compound, symmetry, case, method, remark, result
CuAl, C2/m, "Al vacancy, site of multiplicity 2 and symmetry 2/m, cell with β = 125°", r2SCAN + dilute-defect thermodynamics with r2SCAN vibrations, this method missed its lab check on diffusion in compounds, log₁₀ of the thermal-equilibrium defect concentration per lattice site at 400 °C at exact stoichiometry -8.2; base-10 logarithm of the equilibrium number of defects per lattice site at 400 °C in off-stoichiometric material with 0.2 at.% excess aluminum -8.7; base-10 logarithm of the equilibrium number of defects per lattice site at 400 °C in off-stoichiometric material with 0.2 at.% excess copper -7.6
Al5Mo, R-3c, "Mo on Al's site paired with interstitial Al, lowest such form found", PBEsol + dilute-defect thermodynamics with r2SCAN vibrations, not checked against measurements, log₁₀ of the thermal-equilibrium defect concentration per lattice site at 400 °C at exact stoichiometry -41.3; base-10 logarithm of the equilibrium number of defects per lattice site at 400 °C in off-stoichiometric material with 0.2 at.% excess aluminum -45.0; base-10 logarithm of the equilibrium number of defects per lattice site at 400 °C in off-stoichiometric material with 0.2 at.% excess molybdenum -31.4
Cu3Al, Pmmn, "Al on Cu's site paired with interstitial Cu, lowest such form found, with the a axis shorter than b", PBEsol + dilute-defect thermodynamics with r2SCAN vibrations, not checked against measurements, log₁₀ of the thermal-equilibrium defect concentration per lattice site at 400 °C at exact stoichiometry -21.5; base-10 logarithm of the equilibrium number of defects per lattice site at 400 °C in off-stoichiometric material with 0.2 at.% excess aluminum -21.0; base-10 logarithm of the equilibrium number of defects per lattice site at 400 °C in off-stoichiometric material with 0.2 at.% excess copper -21.9
Al3Pt2, P-3m1, "Pt(Al) center, site of multiplicity 1 and symmetry -3m.", PBEsol + dilute-defect thermodynamics with r2SCAN vibrations, not checked against measurements, log₁₀ of the thermal-equilibrium defect concentration per lattice site at 400 °C at exact stoichiometry -20.0; base-10 logarithm of the equilibrium number of defects per lattice site at 400 °C in off-stoichiometric material with 0.2 at.% excess aluminum -29.4; base-10 logarithm of the equilibrium number of defects per lattice site at 400 °C in off-stoichiometric material with 0.2 at.% excess platinum -9.6
W5Si3, I4/mcm, "Si vacancy, site of multiplicity 4 and symmetry 422", RPBE + dilute-defect thermodynamics with r2SCAN vibrations, the same calculation in r2SCAN missed its lab check on diffusion in compounds, log₁₀ of the thermal-equilibrium defect concentration per lattice site at 400 °C at exact stoichiometry -5.8; base-10 logarithm of the equilibrium number of defects per lattice site at 400 °C in off-stoichiometric material with 0.2 at.% excess silicon -7.9; base-10 logarithm of the equilibrium number of defects per lattice site at 400 °C in off-stoichiometric material with 0.2 at.% excess tungsten -5.0
TiSi, Pnma, "Ti on Si's site paired with interstitial Si, lowest such form found", PBEsol + dilute-defect thermodynamics with r2SCAN vibrations, not checked against measurements, log₁₀ of the thermal-equilibrium defect concentration per lattice site at 400 °C at exact stoichiometry -40.0; base-10 logarithm of the equilibrium number of defects per lattice site at 400 °C in off-stoichiometric material with 0.2 at.% excess silicon -49.9; base-10 logarithm of the equilibrium number of defects per lattice site at 400 °C in off-stoichiometric material with 0.2 at.% excess titanium -29.6
NiSi, Pnma, V(Si) center, r2SCAN + dilute-defect thermodynamics with r2SCAN vibrations, this method missed its lab check on diffusion in compounds, log₁₀ of the thermal-equilibrium defect concentration per lattice site at 400 °C at exact stoichiometry -10.9; base-10 logarithm of the equilibrium number of defects per lattice site at 400 °C in off-stoichiometric material with 0.2 at.% excess nickel -5.5; base-10 logarithm of the equilibrium number of defects per lattice site at 400 °C in off-stoichiometric material with 0.2 at.% excess silicon -17.1
Ru2Si, Pnma, "Si(i) center, Si-Ru dumbbell on Ru's site, oriented about ⟨001⟩", PBEsol + dilute-defect thermodynamics with r2SCAN vibrations, not checked against measurements, log₁₀ of the thermal-equilibrium defect concentration per lattice site at 400 °C at exact stoichiometry -21.6; base-10 logarithm of the equilibrium number of defects per lattice site at 400 °C in off-stoichiometric material with 0.2 at.% excess ruthenium -24.7; base-10 logarithm of the equilibrium number of defects per lattice site at 400 °C in off-stoichiometric material with 0.2 at.% excess silicon -18.5
RhSi, P2_13, Si(Rh) center, r2SCAN + dilute-defect thermodynamics with r2SCAN vibrations, not checked against measurements, log₁₀ of the thermal-equilibrium defect concentration per lattice site at 400 °C at exact stoichiometry -24.9; base-10 logarithm of the equilibrium number of defects per lattice site at 400 °C in off-stoichiometric material with 0.2 at.% excess rhodium -35.6; base-10 logarithm of the equilibrium number of defects per lattice site at 400 °C in off-stoichiometric material with 0.2 at.% excess silicon -13.9
Zr2Si, I4/mcm, "Si(i) center, in an open site, not as a dumbbell, lowest such form found", r2SCAN + dilute-defect thermodynamics with r2SCAN vibrations, not checked against measurements; uses lower magnetic states in which it wasn't relaxed, log₁₀ of the thermal-equilibrium defect concentration per lattice site at 400 °C at exact stoichiometry -27.6; base-10 logarithm of the equilibrium number of defects per lattice site at 400 °C in off-stoichiometric material with 0.2 at.% excess silicon -17.3; base-10 logarithm of the equilibrium number of defects per lattice site at 400 °C in off-stoichiometric material with 0.2 at.% excess zirconium -41.5
Al2Au, Fm-3m, "Au(i) center, in an open site, not as a dumbbell, lowest such form found", PBEsol + dilute-defect thermodynamics with r2SCAN vibrations, not checked against measurements, log₁₀ of the thermal-equilibrium defect concentration per lattice site at 400 °C at exact stoichiometry -9.7; base-10 logarithm of the equilibrium number of defects per lattice site at 400 °C in off-stoichiometric material with 0.2 at.% excess aluminum -14.2; base-10 logarithm of the equilibrium number of defects per lattice site at 400 °C in off-stoichiometric material with 0.2 at.% excess gold -5.2
ReAl6, Cmcm, "Re(Al) center, site of multiplicity 8 and symmetry 2..", r2SCAN + dilute-defect thermodynamics with r2SCAN vibrations, not checked against measurements, log₁₀ of the thermal-equilibrium defect concentration per lattice site at 400 °C at exact stoichiometry -16.4; base-10 logarithm of the equilibrium number of defects per lattice site at 400 °C in off-stoichiometric material with 0.2 at.% excess aluminum -24.6; base-10 logarithm of the equilibrium number of defects per lattice site at 400 °C in off-stoichiometric material with 0.2 at.% excess rhenium -6.8
ZrSi2, Cmcm, "V(Si) center, site of multiplicity 4 and symmetry m2m, lowest such form found", PBEsol + dilute-defect thermodynamics with r2SCAN vibrations, the same calculation in r2SCAN missed its lab check on diffusion in compounds, log₁₀ of the thermal-equilibrium defect concentration per lattice site at 400 °C at exact stoichiometry -9.2; base-10 logarithm of the equilibrium number of defects per lattice site at 400 °C in off-stoichiometric material with 0.2 at.% excess silicon -12.3; base-10 logarithm of the equilibrium number of defects per lattice site at 400 °C in off-stoichiometric material with 0.2 at.% excess zirconium -2.2
Al3Ni, Pnma, Ni vacancy, RPBE + dilute-defect thermodynamics with r2SCAN vibrations, the same calculation in r2SCAN missed its lab check on diffusion in compounds, log₁₀ of the thermal-equilibrium defect concentration per lattice site at 400 °C at exact stoichiometry -6.6; base-10 logarithm of the equilibrium number of defects per lattice site at 400 °C in off-stoichiometric material with 0.2 at.% excess aluminum -2.6; base-10 logarithm of the equilibrium number of defects per lattice site at 400 °C in off-stoichiometric material with 0.2 at.% excess nickel -9.6
VAl3, I4/mmm, "v(V) center, D022 structure", PBEsol + dilute-defect thermodynamics with r2SCAN vibrations, the same calculation in r2SCAN missed its lab check on diffusion in compounds, log₁₀ of the thermal-equilibrium defect concentration per lattice site at 400 °C at exact stoichiometry -8.9; base-10 logarithm of the equilibrium number of defects per lattice site at 400 °C in off-stoichiometric material with 0.2 at.% excess aluminum -2.6; base-10 logarithm of the equilibrium number of defects per lattice site at 400 °C in off-stoichiometric material with 0.2 at.% excess vanadium -13.7
AlOs, Pm-3m, Os(Al) center, RPBE + dilute-defect thermodynamics with r2SCAN vibrations, not checked against measurements; uses lower magnetic states in which it wasn't relaxed, log₁₀ of the thermal-equilibrium defect concentration per lattice site at 400 °C at exact stoichiometry -6.6; base-10 logarithm of the equilibrium number of defects per lattice site at 400 °C in off-stoichiometric material with 0.2 at.% excess aluminum -10.6; base-10 logarithm of the equilibrium number of defects per lattice site at 400 °C in off-stoichiometric material with 0.2 at.% excess osmium -2.7
ScAl, Pm-3m, Al on Sc's site, PBEsol + dilute-defect thermodynamics with r2SCAN vibrations, not checked against measurements, log₁₀ of the thermal-equilibrium defect concentration per lattice site at 400 °C at exact stoichiometry -6.2; base-10 logarithm of the equilibrium number of defects per lattice site at 400 °C in off-stoichiometric material with 0.2 at.% excess aluminum -2.7; base-10 logarithm of the equilibrium number of defects per lattice site at 400 °C in off-stoichiometric material with 0.2 at.% excess scandium -9.7
CaAl2, Fd-3m, Ca(Al) center, r2SCAN + dilute-defect thermodynamics with r2SCAN vibrations, not checked against measurements, log₁₀ of the thermal-equilibrium defect concentration per lattice site at 400 °C at exact stoichiometry -12.4; base-10 logarithm of the equilibrium number of defects per lattice site at 400 °C in off-stoichiometric material with 0.2 at.% excess aluminum -19.1; base-10 logarithm of the equilibrium number of defects per lattice site at 400 °C in off-stoichiometric material with 0.2 at.% excess calcium -2.7
NbAl3, I4/mmm, "Nb(Al) center, site of multiplicity 4 and symmetry -4m2, D022 structure", RPBE + dilute-defect thermodynamics with r2SCAN vibrations, not checked against measurements, log₁₀ of the thermal-equilibrium defect concentration per lattice site at 400 °C at exact stoichiometry -15.4; base-10 logarithm of the equilibrium number of defects per lattice site at 400 °C in off-stoichiometric material with 0.2 at.% excess aluminum -27.4; base-10 logarithm of the equilibrium number of defects per lattice site at 400 °C in off-stoichiometric material with 0.2 at.% excess niobium -6.4
NiSi2, Fm-3m, "interstitial Ni, in an open site, not as a dumbbell, lowest such form found", PBEsol + dilute-defect thermodynamics with r2SCAN vibrations, not checked against measurements; which defect holds an off-stoichiometry is unsure, log₁₀ of the thermal-equilibrium defect concentration per lattice site at 400 °C at exact stoichiometry -12.8; base-10 logarithm of the equilibrium number of defects per lattice site at 400 °C in off-stoichiometric material with 0.2 at.% excess nickel -10.7; base-10 logarithm of the equilibrium number of defects per lattice site at 400 °C in off-stoichiometric material with 0.2 at.% excess silicon -15.8
RuSi, Pm-3m, Ru(Si) center, RPBE + dilute-defect thermodynamics with r2SCAN vibrations, not checked against measurements, log₁₀ of the thermal-equilibrium defect concentration per lattice site at 400 °C at exact stoichiometry -27.5; base-10 logarithm of the equilibrium number of defects per lattice site at 400 °C in off-stoichiometric material with 0.2 at.% excess ruthenium -23.7; base-10 logarithm of the equilibrium number of defects per lattice site at 400 °C in off-stoichiometric material with 0.2 at.% excess silicon -31.3
Mo5Si3, I4/mcm, "Si on Mo's site, site of multiplicity 4 and symmetry -42m", r2SCAN + dilute-defect thermodynamics with r2SCAN vibrations, not checked against measurements, log₁₀ of the thermal-equilibrium defect concentration per lattice site at 400 °C at exact stoichiometry -10.0; base-10 logarithm of the equilibrium number of defects per lattice site at 400 °C in off-stoichiometric material with 0.2 at.% excess molybdenum -16.2; base-10 logarithm of the equilibrium number of defects per lattice site at 400 °C in off-stoichiometric material with 0.2 at.% excess silicon -2.7
AlZr3, Pm-3m, Al(Zr) center, RPBE + dilute-defect thermodynamics with r2SCAN vibrations, not checked against measurements, log₁₀ of the thermal-equilibrium defect concentration per lattice site at 400 °C at exact stoichiometry -5.2; base-10 logarithm of the equilibrium number of defects per lattice site at 400 °C in off-stoichiometric material with 0.2 at.% excess aluminum -2.7; base-10 logarithm of the equilibrium number of defects per lattice site at 400 °C in off-stoichiometric material with 0.2 at.% excess zirconium -7.6
LiAl3, Pm-3m, V(Al) center, PBEsol + dilute-defect thermodynamics with r2SCAN vibrations, the same calculation in r2SCAN missed its lab check on diffusion in compounds, log₁₀ of the thermal-equilibrium defect concentration per lattice site at 400 °C at exact stoichiometry -7.4; base-10 logarithm of the equilibrium number of defects per lattice site at 400 °C in off-stoichiometric material with 0.2 at.% excess aluminum -7.4; base-10 logarithm of the equilibrium number of defects per lattice site at 400 °C in off-stoichiometric material with 0.2 at.% excess lithium -7.4